Computed values

Mg2Zr3Au3 (space group P6_3/mcm, no. 193)
functional: r2SCAN meta-GGA
ε2^inter(3 eV): 11
ε2^inter(5 eV): 6.7

TiCuSiP (space group P4/nmm, no. 129)
functional: r2SCAN meta-GGA
ε2^inter(0.5 eV): 39
ε2^inter(0.75 eV): 34
ε2^inter(1 eV): 30
ε2^inter(1.25 eV): 29
ε2^inter(1.5 eV): 28
ε2^inter(2 eV): 20